CV2 (space group P-3m1) | DFT-PBEsol | lowest zone-centre optic mode frequency (negative when imaginary) 226.8 cm⁻¹
RbTlPb₂Cl₆ (space group R3) | DFT (r2SCAN) | lowest zone-centre optic mode frequency (negative when imaginary) 38.35 cm⁻¹